First-principles data

Compound, Symmetry, System, Method, Remark, Result
a-HfO2 (6.7 OH/nm²), -, "(cyclopentadienyl)tris(dimethylamido)hafnium adsorbed on a full inhibitor layer of butyl(dimethylamino)dimethylsilane (bound by SiMe2(nBu)(NMe2) + H* → SiC6H15* + C2H7N; 2.5 per nm²), less one molecule per cell,, surface cell area 1.19 nm², p = 10 Pa", transition-state theory on HSE06-D3(BJ)//r²SCAN+rVV10, not checked against measurements; one patch of a glass that a learned potential made; with estimated vibrations, "log10 of the equilibrium fractional coverage of the molecular (non-dissociated) precursor state at 250 °C, ignoring its reactions -6.2"
α-quartz SiO2(0001) with 9.7 geminal OH groups per nm², -, "etch step (*O)2Si(OH)2 + HCl(g) → (*O)2SiCl(OH) + H2O(g) (HCl replacing OH), 1.44 nm^2 surface supercell", HSE06-D3(BJ)//r²SCAN+rVV10, r2SCAN+rVV10 missed its lab check on barriers; the saddle may be that of another motion, intrinsic activation energy (relative to the adsorbed reactant) 1.04 eV; E_TS − E_separated reactants 0.71 eV; reverse activation barrier relative to the adsorbed products 0.83 eV
H-passivated Si(001)-(2×1) with rebonded SB step edges, -, "reaction BH3(g) + H* → BH2* + H2(g) (exchange with a surface group; the two bonds swap partners) at a surface Si atom that is rebonded to a step, periodic surface cell, 4.73 nm²", ωB97M-V//r²SCAN+rVV10, not checked against measurements; a higher saddle may lie on the way; the saddle covers only a later part of the step, activation barrier from the adsorbed state 0.65 eV; E_TS − E(separated reactants) 0.00 eV
aqueous Si–C hydrolysis by H2O in SiC or SiCO modeled as a SiF3-CH2SiH3 cluster, -, "pure water, 3 explicit water molecules added, via the associative pathway", LC-ωPBE-D3(BJ)/SMD//B3LYP-D4, this method missed its lab check, "relative free energy of the product complex (PC) at 25 °C, with the sum of the isolated reactants set to zero -51.0 kJ/mol"
Ge–Ge bond cleavage in the SiGe cluster model GeH(SiH3)2-GeH3 by F⁻ in aqueous solution, -, "with 3 extra water molecules treated explicitly, 1 mol L⁻¹ etchant, direct pathway involving no adduct", ωB97M-V/C-PCM//B3LYP-D4, this method missed its lab check; the change with temperature is unreliable; ωB97M-V's barriers for Ge and SiGe are far above those from measured etch rates, log10 of the Eyring rate constant per bond (s⁻¹) at 80 °C and 1 M etchant -11.7
InGaZnO4, P2/m, "Zn on Ga's site next to interstitial H, Ga and Zn ordered in rows, charge 0, Cs symmetry, local vibrational mode: the highest of 3, mainly a stretch of O-H", r2SCAN, -, KE(defect H)/KE(mode) 0.94; fractional contribution to the kinetic energy of the mode from one oxygen atom located 0.97 Å from the defect hydrogen 0.06
gas-phase dissociation GeMe2Et⁺ → GeMeEt + CH3⁺, -, -, ωB97M-V//ωB97X-D3(BJ), not checked against measurements, E_diss at 0 K 5.60 eV
zincblende AlP, -, carbon-for-aluminum substitution (CAl), DD-RSH-CAM, a lower state may be missing; this method missed its lab check on levels, "ZPL energy for hole capture by the 0 charge state 1.83 eV; reorganization energy for hole capture by the q = 0 defect 0.23 eV; mean phonon energy E_ph for capture of a hole by the 0 charge state 46 meV; Huang–Rhys factor S (lower bound, hole capture, q = 0) 5.1; classical hole capture barrier from the configuration coordinate diagram (initial charge 0) 2.78 eV; E_em (radiative h⁺ capture, initial charge 0) 1.60 eV"
reaction Rh(CH2CHCCH2)(Cp)* → Rh(Cp)* + CH2CHCCH2* on Rh(211), -, -, rev-vdW-DF2, this method missed its lab check, activation energy (E_a) relative to the adsorbed reactant state 0.06 eV
decomposition of adsorbed Al(CH3CH(CH2)CH3)2Cl to adsorbed Al(CH3CH(CH2)CH3)Cl and adsorbed CH3CH(CH2)CH3 on the Al-terminated (110) surface of γ-TiAl, -, -, rev-vdW-DF2, "this method missed its lab check; no saddle, as the path falls straight to the products; the top lies below the separated reactants or products", "top of the proposed energy profile, referenced to the adsorbed reactant -0.09 eV; barrier along the proposed path, relative to the gas-phase reactant -1.62 eV"
near-interface oxygen vacancy in a-SiO2/a-InGaZnO4, -, "3.1 Å into the amorphous InGaZnO4 from interface 2, total charge 0, reaction: the O vacancy + H2 → 2 H on its cations", r²SCAN + harmonic transition-state theory, "one path at one site in one model; an end point may not be fully relaxed; more than one step, with one saddle converged; the path dips below its end; only H's modes are counted; no tunnelling; not checked against measurements", k_H/k_D for the reverse reaction at 125 °C 0.8; k_H/k_D for the reverse reaction at 400 °C 1.0
Y3Al5O12 garnet, -, "arsenic-for-aluminum substitution (AsAl), substitutional 16a site bonded to 6 O, mean bond length at the site 1.92 Å, chemical-potential limit that minimises the formation energy, μ_As − μ_As(elemental) = 0 eV, μ_Al − μ_Al(elemental) = -4.89 eV", r²SCAN with HSE06 band edges, not checked against measurements, ΔE_f(q = +2) with the Fermi energy at the VBM -4.76 eV; ΔE_f(q = +1) with the Fermi energy at the VBM -0.88 eV; ΔE_f(q = 0) with the Fermi energy at the VBM 2.33 eV; defect formation energy at mid-gap 1.50 eV